Relaxed structures from a DFT study of a Ga vacancy near the interface of HfO2 on GaN(0001)

They can include metastable forms and reference structures, such as a clean host or a free molecule. Learned potentials proposed many of the starting structures, and made any amorphous part.

A periodic cell (Ga74H4Hf36N75O73, charge +2, net moment 1 μB), relaxed in r2SCAN:
262
Lattice="11.4785 0 0 -0.4415 11.47 0 0.3635 -0.1144 23.3649" pbc="T T T"
N 6.75 0.401 0.077
N 8.99 2.598 0.122
N 5.791 3.362 0.131
N 2.589 3.946 0.145
N 4.911 6.348 0.136
N 1.849 6.998 0.144
N 10.266 7.86 0.101
N 1.01 10.24 0.136
N 0.59 1.581 0.232
N 11.01 4.709 0.193
N 7.02 8.614 0.206
N 4.187 9.32 0.225
N 8.029 5.621 0.281
N 9.367 10.914 0.347
N 3.698 0.95 0.393
Ga 4.379 4.547 0.737
Ga 0.57 8.406 0.692
Ga 8.836 9.065 0.715
Ga 2.821 10.559 0.731
Ga 8.517 0.834 0.772
Ga 7.571 3.774 0.784
Ga 1.291 5.239 0.819
Ga 9.855 6.099 0.824
Ga 5.868 10.056 0.825
Ga 5.431 1.604 0.855
Ga 2.274 2.178 0.894
Ga 10.767 2.902 0.857
Ga 6.642 6.842 0.941
Ga 3.573 7.574 0.874
Ga -0.307 11.385 1.02
N 0.533 8.37 2.714
N 8.906 9.137 2.732
N 8.506 0.752 2.752
N 5.428 1.508 2.818
N 7.6 3.797 2.771
N 4.425 4.529 2.782
N 1.388 5.269 2.817
N 9.787 6.095 2.787
N 3.59 7.586 2.814
N 5.854 9.952 2.789
N 2.76 10.622 2.774
N 2.339 2.193 2.874
N 10.735 2.979 2.858
N 6.666 6.835 2.856
N -0.328 11.435 2.943
Ga 3.678 0.915 3.304
Ga 6.767 0.234 3.409
Ga 8.935 2.521 3.413
Ga 5.82 3.32 3.38
Ga 11.086 4.805 3.425
Ga 8.03 5.579 3.426
Ga 4.89 6.301 3.43
Ga 1.814 7.076 3.4
Ga 10.237 7.888 3.378
Ga 7.157 8.643 3.403
Ga 4.1 9.367 3.376
Ga 1 10.113 3.413
Ga 9.344 10.912 3.416
Ga 0.594 1.76 3.53
Ga 2.688 3.978 3.462
N 5.782 3.266 5.34
N 4.084 9.355 5.342
N 6.75 0.202 5.356
N 8.935 2.527 5.384
N 11.041 4.864 5.386
N 7.989 5.587 5.38
N 4.86 6.27 5.384
N 1.811 7.074 5.372
N 10.22 7.908 5.354
N 7.151 8.628 5.367
N 0.994 10.176 5.372
N 9.402 10.975 5.379
N 2.511 3.809 5.54
N 0.747 1.963 5.565
Ga 5.466 1.478 5.949
Ga 0.147 0.009 6.027
Ga 8.507 0.746 6.03
Ga 7.583 3.803 5.999
Ga 4.426 4.476 6.018
Ga 9.739 6.143 6.025
Ga 6.651 6.848 6.011
Ga 3.573 7.579 6.011
Ga 0.492 8.368 6.025
Ga 8.911 9.175 6.028
Ga 5.837 9.89 6
Ga 2.758 10.568 5.981
N 2.123 2.403 6.069
Ga 10.659 3.12 6.078
Ga 1.295 5.326 6.056
N 2.175 2.365 7.617
N 11.52 0.017 7.949
N 5.344 1.506 7.854
N 7.549 3.813 7.938
N 4.449 4.582 7.931
N 5.786 9.92 7.937
N 2.697 10.704 7.888
N 8.441 0.743 7.969
N 10.614 3.097 8.023
N 1.321 5.381 7.996
N 9.734 6.136 7.984
N 6.643 6.888 7.965
N 3.551 7.647 7.96
N 0.462 8.412 7.971
N 8.872 9.184 7.98
Ga 3.554 1.049 8.408
Ga 0.467 1.798 8.549
Ga 5.776 3.295 8.523
Ga 2.673 4.104 8.498
Ga 6.668 0.215 8.58
Ga 8.845 2.524 8.604
Ga 7.965 5.612 8.597
Ga 4.878 6.375 8.602
Ga 1.791 7.159 8.628
Ga 7.109 8.673 8.642
Ga 4.037 9.426 8.595
Ga 0.912 10.204 8.563
Ga 11.041 4.891 8.679
Ga 10.166 7.909 8.662
Ga 9.326 10.949 8.652
N 3.572 1.054 10.34
N 5.78 3.275 10.431
N 2.72 4.046 10.427
N 6.66 0.222 10.51
N 0.54 1.794 10.508
N 7.943 5.6 10.538
N 3.998 9.447 10.535
N 0.906 10.217 10.481
N 8.856 2.499 10.558
N 4.843 6.376 10.556
N 1.768 7.141 10.592
N 10.155 7.902 10.613
N 7.086 8.699 10.589
N 9.347 10.96 10.605
N 11.067 4.881 10.667
Ga 2.675 10.759 11.046
Ga 5.338 1.514 11.096
Ga 2.328 2.292 11.114
Ga 10.64 3.045 11.071
Ga 7.51 3.797 11.066
Ga 4.488 4.545 11.104
Ga 1.438 5.297 11.132
Ga 0.438 8.471 11.131
Ga 11.554 0.007 11.242
Ga 8.4 0.687 11.18
Ga 6.635 6.913 11.151
Ga 3.535 7.683 11.197
Ga 9.662 6.142 11.316
Ga 5.739 9.964 11.279
Ga 8.848 9.182 11.36
O 2.486 11.062 12.825
O 5.293 1.316 12.886
O 10.579 2.787 12.911
O 7.487 3.673 12.926
O 4.791 4.248 12.918
O 2.057 5.282 12.924
H 8.827 9.274 12.907
O 2.463 2.422 12.989
O 6.386 6.915 12.985
O 0.609 8.642 12.993
O 0.322 0.106 13.102
O 8.266 0.618 13.093
O 9.208 6.244 13.082
O 3.37 7.884 13.073
O 5.611 9.944 13.131
Hf 8.799 2.473 13.909
Hf 1.515 7.054 13.891
Hf 0.68 1.945 13.994
Hf 3.917 0.836 14.149
Hf 6.441 5.12 14.088
Hf 5.119 8.054 14.181
Hf 3.341 4.357 14.321
Hf 1.23 10.212 14.32
O 4.695 6.035 14.613
O 11.429 5.984 14.675
Hf 6.888 11.078 14.652
Hf 9.423 6.191 15.019
O 6.816 9.003 14.961
O 1.893 0.816 15.13
O 8.951 4.106 15.055
O 3.095 10.44 15.128
O 1.476 3.42 15.206
O 10.459 1.846 15.369
O 3.976 2.553 15.423
O 2.408 5.917 15.421
O 5.562 0.405 15.52
O 7.76 1.7 15.528
O 1.445 8.292 15.469
O 7.427 6.335 15.577
O 6.044 4.098 15.772
O -0.137 10.185 15.793
O 8.558 10.719 15.87
O 4.293 8.376 16.112
O 9.7 7.949 16.223
Hf 0.689 4.96 16.335
Hf 7.834 8.829 16.642
Hf 10.709 0.181 16.682
Hf 6.015 2.228 16.694
Hf 4.187 10.39 16.836
Hf 9.368 3.14 16.908
O 9.974 5.269 16.86
Hf 2.537 2.221 17.016
Hf 2.988 7.121 17.003
O 6.24 10.184 17.101
Hf 0.009 8.599 17.16
O 4.652 5.85 17.311
O 2.416 4.346 17.378
Hf 6.68 5.455 17.419
O 0.85 1.235 17.536
O 0.731 6.611 17.507
O 7.541 3.444 17.59
O 3.555 0.517 17.685
O 11.371 3.644 17.66
O 6.908 7.498 17.906
O 2.073 8.908 17.852
O 9.815 1.441 18.051
O 4.438 2.837 18.079
O 10.656 10.202 18.197
O 6.115 0.924 18.349
O 8.21 9.574 18.65
Hf 3.825 4.727 18.804
O 8.417 5.771 18.836
O 4.437 9.825 18.828
Hf 10.389 5.588 18.875
O 3.078 6.723 19.078
O 10.392 7.624 19.138
Hf 6.383 10.565 19.138
Hf 11.546 2.259 19.201
O 2.193 2.683 19.346
O 5.87 4.846 19.252
Hf 4.316 1.16 19.605
O 10.066 3.688 19.676
Hf 7.944 7.587 19.695
Hf 2.866 8.931 19.704
Hf 9.651 10.475 19.949
O 11.407 0.566 20.321
O 2.337 10.722 20.338
O 8.363 0.163 20.414
O 6.455 8.921 20.43
O 5.703 0.051 20.728
O 5.539 2.507 20.697
O 1.378 5.099 20.707
O 1.348 7.897 20.838
O 3.914 4.707 20.974
O 9.04 8.753 21.01
Hf 6.165 4.408 21.15
O 10.087 5.873 21.102
O 4.008 7.924 21.135
O 6.91 6.456 21.175
O 0.231 2.845 21.314
O 7.934 3.392 21.306
Hf 10.837 7.825 21.29
O 11.172 9.862 21.255
O 2.968 1.463 21.383
Hf 2.174 3.334 21.43
Hf 2.63 6.44 21.401
Hf 7.089 1.316 21.469
Hf 1.445 -0.059 21.611
Hf 10.007 3.902 21.691
Hf 5.805 8.008 22.031
H 3.999 0.949 22.737
H 8.291 5.738 22.653
H 9.863 10.794 22.702

A periodic cell (Ga74H4Hf36N75O73, charge +1), relaxed in r2SCAN:
262
Lattice="11.4785 0 0 -0.4415 11.47 0 0.3635 -0.1144 23.3649" pbc="T T T"
N 6.755 0.401 0.077
N 8.998 2.598 0.122
N 5.796 3.356 0.125
N 4.917 6.345 0.133
N 10.274 7.859 0.102
N 1.02 10.242 0.137
N 0.617 1.592 0.239
N 2.596 3.934 0.167
N 11.018 4.708 0.196
N 1.856 6.995 0.157
N 7.031 8.612 0.205
N 4.193 9.32 0.218
N 8.037 5.617 0.281
N 9.377 10.917 0.346
N 3.706 0.948 0.379
Ga 0.578 8.412 0.702
Ga 8.846 9.068 0.722
Ga 8.522 0.833 0.777
Ga 7.572 3.769 0.792
Ga 4.387 4.541 0.751
Ga 1.3 5.233 0.838
Ga 9.862 6.098 0.831
Ga 5.873 10.055 0.83
Ga 2.833 10.571 0.767
Ga 5.426 1.595 0.879
Ga 10.779 2.901 0.866
Ga 6.651 6.84 0.945
Ga 3.582 7.577 0.884
Ga 2.304 2.159 0.951
Ga -0.294 11.392 1.023
N 0.541 8.375 2.717
N 8.915 9.139 2.732
N 8.516 0.752 2.751
N 5.43 1.5 2.817
N 7.603 3.796 2.773
N 4.431 4.527 2.784
N 1.394 5.268 2.826
N 9.791 6.098 2.791
N 3.598 7.583 2.816
N 5.864 9.949 2.787
N 2.777 10.632 2.772
N 2.371 2.17 2.917
N 10.743 2.979 2.861
N 6.672 6.833 2.856
N -0.32 11.439 2.942
Ga 6.773 0.236 3.416
Ga 8.94 2.52 3.417
Ga 5.819 3.303 3.392
Ga 11.091 4.806 3.434
Ga 8.032 5.575 3.433
Ga 4.895 6.297 3.437
Ga 1.821 7.079 3.405
Ga 10.246 7.892 3.386
Ga 7.163 8.643 3.405
Ga 4.104 9.37 3.386
Ga 1.022 10.124 3.42
Ga 9.355 10.916 3.421
Ga 3.712 0.891 3.526
Ga 0.609 1.763 3.543
Ga 2.694 3.968 3.478
N 5.761 3.238 5.346
N 4.09 9.354 5.344
N 6.757 0.203 5.358
N 8.93 2.53 5.384
N 11.038 4.872 5.391
N 7.985 5.578 5.385
N 4.859 6.27 5.388
N 1.813 7.086 5.372
N 10.233 7.917 5.359
N 7.162 8.623 5.366
N 1.026 10.204 5.375
N 9.408 10.983 5.382
N 2.502 3.836 5.547
N 0.726 1.978 5.574
Ga 5.316 1.399 5.876
Ga 2.833 10.728 5.903
Ga 0.158 0.017 6.022
Ga 8.49 0.748 6.024
Ga 7.554 3.783 5.992
Ga 4.425 4.471 6.014
Ga 9.736 6.151 6.023
Ga 6.65 6.846 6.007
Ga 3.576 7.603 6.005
Ga 0.516 8.405 6.016
Ga 8.918 9.182 6.023
Ga 5.841 9.892 5.986
N 2.112 2.416 6.073
Ga 10.648 3.126 6.078
Ga 1.294 5.343 6.056
N 2.162 2.381 7.633
N 5.331 1.504 7.828
N 11.519 0.025 7.948
N 7.542 3.816 7.937
N 4.445 4.586 7.932
N 5.788 9.922 7.93
N 2.702 10.723 7.86
N 8.439 0.748 7.968
N 10.606 3.106 8.028
N 1.315 5.393 8
N 9.729 6.144 7.984
N 6.641 6.892 7.964
N 3.55 7.653 7.96
N 0.463 8.423 7.968
N 8.872 9.189 7.978
Ga 3.551 1.056 8.405
Ga 0.464 1.807 8.545
Ga 5.766 3.28 8.5
Ga 2.667 4.111 8.493
Ga 0.931 10.219 8.537
Ga 6.653 0.229 8.554
Ga 8.838 2.529 8.597
Ga 7.96 5.613 8.589
Ga 4.874 6.379 8.593
Ga 1.79 7.17 8.619
Ga 7.105 8.68 8.634
Ga 4.026 9.444 8.567
Ga 9.327 10.956 8.642
Ga 11.037 4.899 8.674
Ga 10.169 7.918 8.653
N 3.567 1.062 10.345
N 5.776 3.276 10.42
N 2.716 4.054 10.426
N 6.654 0.226 10.498
N 0.535 1.801 10.51
N 7.94 5.604 10.537
N 3.994 9.454 10.522
N 0.907 10.224 10.469
N 8.851 2.504 10.558
N 4.841 6.381 10.553
N 1.766 7.147 10.59
N 10.154 7.908 10.61
N 7.084 8.703 10.585
N 9.345 10.964 10.601
N 11.062 4.886 10.668
Ga 2.673 10.765 11.038
Ga 5.335 1.517 11.09
Ga 2.325 2.299 11.11
Ga 10.636 3.051 11.067
Ga 7.502 3.8 11.057
Ga 4.487 4.548 11.092
Ga 1.434 5.304 11.123
Ga 6.632 6.917 11.144
Ga 0.437 8.48 11.119
Ga 11.553 0.01 11.229
Ga 8.394 0.69 11.165
Ga 3.534 7.692 11.184
Ga 9.659 6.148 11.311
Ga 5.734 9.969 11.264
Ga 8.845 9.188 11.351
O 2.488 11.058 12.824
O 5.292 1.316 12.885
O 10.577 2.789 12.911
O 7.482 3.677 12.922
O 4.784 4.249 12.912
O 2.048 5.281 12.921
H 8.823 9.279 12.901
O 2.462 2.426 12.99
O 6.383 6.916 12.983
O 0.607 8.645 12.986
O 0.322 0.103 13.096
O 8.264 0.618 13.086
O 9.207 6.249 13.081
O 3.367 7.885 13.067
O 5.613 9.943 13.123
Hf 8.793 2.475 13.898
Hf 1.511 7.054 13.883
Hf 0.676 1.939 13.988
Hf 3.917 0.831 14.147
Hf 6.43 5.12 14.086
Hf 5.114 8.055 14.175
Hf 3.33 4.351 14.31
Hf 1.229 10.21 14.316
O 4.688 6.034 14.611
Hf 6.887 11.075 14.641
O 11.425 5.984 14.674
Hf 9.418 6.189 15.017
O 6.811 9.002 14.962
O 1.892 0.814 15.127
O 8.959 4.102 15.051
O 3.094 10.436 15.13
O 1.471 3.415 15.203
O 10.458 1.838 15.366
O 3.974 2.548 15.423
O 2.402 5.913 15.412
O 5.564 0.397 15.519
O 7.757 1.7 15.52
O 1.44 8.291 15.461
O 7.423 6.327 15.577
O 6.043 4.093 15.77
O -0.138 10.184 15.791
O 8.554 10.718 15.869
O 4.29 8.368 16.111
O 9.697 7.948 16.222
Hf 0.685 4.956 16.331
Hf 7.83 8.828 16.645
Hf 10.708 0.179 16.683
Hf 6.014 2.222 16.691
Hf 4.185 10.38 16.841
Hf 9.368 3.134 16.903
O 9.97 5.269 16.86
Hf 2.536 2.22 17.018
Hf 2.989 7.102 17.001
O 6.236 10.173 17.109
Hf 0.011 8.594 17.157
O 4.649 5.836 17.314
O 2.417 4.347 17.37
Hf 6.672 5.448 17.425
O 0.851 1.232 17.537
O 0.737 6.608 17.498
O 7.54 3.441 17.588
O 3.555 0.513 17.69
O 11.365 3.638 17.655
O 6.907 7.493 17.908
O 2.079 8.897 17.85
O 9.813 1.437 18.048
O 4.437 2.83 18.081
O 10.656 10.197 18.194
O 6.122 0.92 18.344
O 8.211 9.572 18.652
Hf 3.813 4.713 18.821
O 8.411 5.767 18.839
O 4.438 9.819 18.833
Hf 10.378 5.584 18.876
O 3.072 6.706 19.075
O 10.406 7.619 19.133
Hf 6.386 10.561 19.145
Hf 11.554 2.261 19.208
O 2.177 2.715 19.346
O 5.86 4.842 19.26
Hf 4.328 1.157 19.609
O 10.072 3.688 19.682
Hf 7.939 7.584 19.704
Hf 2.871 8.907 19.706
Hf 9.658 10.474 19.951
O 11.422 0.557 20.315
O 8.368 0.16 20.422
O 6.457 8.917 20.435
O 2.346 10.693 20.354
O 5.71 0.049 20.727
O 5.546 2.503 20.697
O 1.381 5.088 20.754
O 1.357 7.882 20.848
O 3.914 4.692 20.988
O 9.047 8.747 21.005
O 10.085 5.873 21.1
O 4.018 7.903 21.128
Hf 6.164 4.406 21.166
O 6.913 6.451 21.177
O 0.221 2.831 21.322
O 7.937 3.391 21.307
Hf 10.845 7.818 21.296
O 11.178 9.855 21.253
O 2.97 1.458 21.351
Hf 2.638 6.428 21.433
Hf 7.094 1.316 21.484
Hf 2.163 3.32 21.474
Hf 1.461 -0.077 21.619
Hf 10.009 3.9 21.703
Hf 5.806 8.008 22.047
H 4.005 0.949 22.726
H 8.297 5.737 22.654
H 9.87 10.797 22.701

A periodic cell (Ga74H4Hf36N75O73, charge +1, net moment 2 μB), relaxed in r2SCAN:
262
Lattice="11.4785 0 0 -0.4415 11.47 0 0.3635 -0.1144 23.3649" pbc="T T T"
N 6.719 0.419 0.069
N 8.949 2.597 0.079
N 5.781 3.37 0.062
N 2.563 3.97 0.101
N 10.966 4.716 0.136
N 4.897 6.367 0.093
N 1.812 7.013 0.094
N 10.24 7.865 0.092
N 0.977 10.249 0.11
N 0.558 1.574 0.182
N 6.975 8.623 0.174
N 8.001 5.634 0.268
N 9.311 10.918 0.313
N 3.659 0.979 0.375
N 4.095 9.362 0.355
Ga 4.37 4.549 0.705
Ga 0.545 8.419 0.698
Ga 8.814 9.069 0.71
Ga 8.487 0.851 0.784
Ga 10.73 2.907 0.822
Ga 7.547 3.782 0.78
Ga 1.247 5.256 0.771
Ga 9.828 6.099 0.823
Ga 5.888 10.105 0.792
Ga 2.706 10.655 0.846
Ga 5.387 1.629 0.86
Ga 2.229 2.209 0.887
Ga 3.515 7.521 0.853
Ga 6.619 6.841 0.954
Ga -0.364 11.381 0.989
N 8.455 0.759 2.746
N 7.571 3.812 2.749
N 4.438 4.57 2.699
N 1.343 5.317 2.736
N 0.499 8.389 2.699
N 8.862 9.134 2.708
N 5.792 9.969 2.746
N 5.369 1.544 2.787
N 2.259 2.259 2.827
N 10.675 2.999 2.786
N 9.766 6.098 2.774
N 6.652 6.853 2.845
N 3.564 7.616 2.783
N 2.701 10.672 2.79
N -0.388 11.413 2.882
Ga 6.694 0.276 3.417
Ga 3.594 1.002 3.417
Ga 8.9 2.533 3.414
Ga 5.791 3.335 3.39
Ga 2.682 4.054 3.384
Ga 11.077 4.799 3.409
Ga 8.013 5.583 3.43
Ga 4.873 6.325 3.425
Ga 1.777 7.097 3.394
Ga 10.207 7.891 3.379
Ga 7.114 8.662 3.402
Ga 4.032 9.411 3.409
Ga 0.948 10.132 3.443
Ga 9.296 10.911 3.416
Ga 0.514 1.751 3.477
N 3.729 0.856 5.313
N 5.806 3.311 5.343
N 2.738 4.258 5.296
N 10.198 7.886 5.349
N 6.703 0.231 5.357
N 0.33 1.716 5.374
N 8.889 2.53 5.375
N 11.071 4.826 5.373
N 7.999 5.596 5.378
N 4.904 6.354 5.367
N 1.796 7.115 5.356
N 7.114 8.652 5.354
N 4.035 9.387 5.357
N 0.934 10.144 5.388
N 9.312 10.915 5.366
Ga 8.463 0.737 6.015
Ga 5.383 1.526 5.985
Ga 7.569 3.809 6.002
Ga 4.489 4.561 6.007
Ga 1.336 5.335 6.029
Ga 9.762 6.11 6.017
Ga 6.668 6.874 6.008
Ga 3.566 7.612 6.005
Ga 0.472 8.373 6.029
Ga 8.874 9.145 6.026
Ga 5.793 9.921 6.003
Ga 2.691 10.654 6.016
Ga 11.088 11.415 6.025
Ga 10.65 3.067 6.06
N 5.387 1.494 7.913
N 4.486 4.573 7.937
N 5.792 9.91 7.949
N 11.519 -0.031 7.965
N 8.46 0.722 7.968
N 10.65 3.055 8.019
N 7.573 3.8 7.951
N 1.361 5.341 7.982
N 9.764 6.103 7.98
N 6.665 6.876 7.967
N 3.566 7.62 7.964
N 0.472 8.38 7.984
N 8.878 9.151 7.982
N 2.704 10.66 7.95
N 2.265 2.265 8.07
Ga 3.618 0.988 8.507
Ga 5.797 3.273 8.545
Ga 2.718 4.061 8.526
Ga 6.686 0.212 8.589
Ga 0.501 1.744 8.582
Ga 8.876 2.504 8.592
Ga 7.99 5.596 8.589
Ga 4.897 6.356 8.601
Ga 1.806 7.123 8.621
Ga 7.114 8.661 8.641
Ga 4.036 9.402 8.6
Ga 0.928 10.178 8.582
Ga 11.081 4.85 8.657
Ga 10.181 7.881 8.658
Ga 9.337 10.921 8.65
N 6.693 0.201 10.533
N 3.641 1.005 10.451
N 5.807 3.256 10.466
N 2.757 4.046 10.481
N 7.97 5.587 10.539
N 0.925 10.195 10.514
N 0.549 1.761 10.574
N 8.884 2.483 10.562
N 4.872 6.357 10.567
N 1.789 7.119 10.604
N 10.175 7.881 10.617
N 7.107 8.679 10.593
N 4.023 9.415 10.553
N 9.368 10.93 10.614
N 11.097 4.859 10.664
Ga 2.362 2.268 11.11
Ga 10.666 3.029 11.081
Ga 7.54 3.784 11.058
Ga 4.52 4.529 11.125
Ga 1.462 5.279 11.149
Ga 6.661 6.895 11.148
Ga 0.456 8.448 11.136
Ga 2.7 10.72 11.08
Ga 8.434 0.669 11.171
Ga 5.389 1.492 11.159
Ga 3.559 7.657 11.196
Ga 11.569 -0.02 11.264
Ga 9.693 6.119 11.306
Ga 5.762 9.942 11.272
Ga 8.866 9.159 11.36
O 10.601 2.809 12.937
O 7.514 3.673 12.926
H 8.841 9.246 12.91
O 2.504 11.038 12.863
O 5.376 1.284 12.964
O 2.507 2.398 13.015
O 4.817 4.231 12.951
O 2.075 5.273 12.96
O 6.41 6.899 12.992
O 0.627 8.632 13.011
O 0.332 0.092 13.138
O 8.312 0.612 13.092
O 9.243 6.226 13.08
O 3.392 7.872 13.085
O 5.629 9.934 13.132
Hf 8.817 2.471 13.904
Hf 1.55 7.057 13.902
Hf 0.712 1.946 13.983
Hf 6.465 5.106 14.091
Hf 3.927 0.832 14.164
Hf 5.142 8.038 14.183
Hf 3.368 4.358 14.345
Hf 1.233 10.21 14.333
O 4.719 6.033 14.628
Hf 6.881 11.09 14.612
O 11.456 5.987 14.687
Hf 9.446 6.184 15.012
O 6.821 9.009 14.962
O 8.952 4.105 15.064
O 1.891 0.819 15.157
O 1.501 3.418 15.223
O 3.091 10.446 15.162
O 10.468 1.854 15.38
O 2.436 5.935 15.447
O 5.571 0.385 15.547
O 7.748 1.696 15.505
O 3.996 2.543 15.453
O 1.453 8.289 15.497
O 7.451 6.328 15.573
O 6.05 4.101 15.789
O -0.143 10.175 15.799
O 8.555 10.731 15.862
O 4.299 8.373 16.124
O 9.718 7.946 16.223
Hf 0.719 4.967 16.336
Hf 7.854 8.848 16.625
Hf 10.717 0.187 16.67
Hf 6.029 2.219 16.695
Hf 4.201 10.39 16.847
Hf 9.395 3.147 16.908
O 10.014 5.263 16.853
Hf 2.535 2.221 17.034
Hf 3.01 7.133 17.036
O 6.248 10.154 17.13
Hf 0.019 8.602 17.164
O 4.677 5.873 17.335
O 2.449 4.373 17.386
Hf 6.712 5.451 17.415
O 0.856 1.215 17.547
O 7.561 3.432 17.585
O 11.413 3.631 17.642
O 0.74 6.603 17.558
O 3.555 0.512 17.695
O 6.947 7.495 17.887
O 2.088 8.904 17.884
O 9.82 1.437 18.049
O 4.443 2.823 18.097
O 10.679 10.207 18.2
O 6.124 0.911 18.353
O 8.24 9.576 18.642
Hf 3.869 4.71 18.798
O 8.45 5.762 18.801
Hf 10.435 5.596 18.864
O 4.439 9.858 18.853
O 10.354 7.639 19.131
Hf 6.407 10.557 19.144
Hf 11.548 2.257 19.192
O 5.902 4.82 19.244
O 3.162 6.766 19.153
O 2.17 2.694 19.323
Hf 4.318 1.111 19.611
O 10.079 3.704 19.643
Hf 8.018 7.586 19.641
Hf 2.875 8.977 19.739
Hf 9.67 10.479 19.945
O 11.393 0.582 20.34
O 2.346 10.777 20.332
O 8.371 0.152 20.418
O 6.476 8.871 20.381
O 5.72 0.028 20.745
O 5.544 2.48 20.688
O 1.376 5.131 20.688
O 1.347 7.906 20.807
O 3.922 4.707 20.955
O 9.049 8.763 21.02
Hf 6.178 4.355 21.148
O 10.084 5.888 21.076
O 6.954 6.422 21.142
O 11.194 9.868 21.235
O 0.229 2.869 21.292
O 7.945 3.379 21.258
Hf 10.845 7.835 21.301
O 4 8.068 21.288
O 2.965 1.493 21.364
Hf 2.171 3.356 21.412
Hf 2.654 6.456 21.35
Hf 7.101 1.311 21.474
Hf 1.432 -0.024 21.624
Hf 10.005 3.914 21.671
Hf 5.904 7.913 21.981
H 8.274 5.749 22.639
H 3.958 0.956 22.719
H 9.779 10.813 22.666
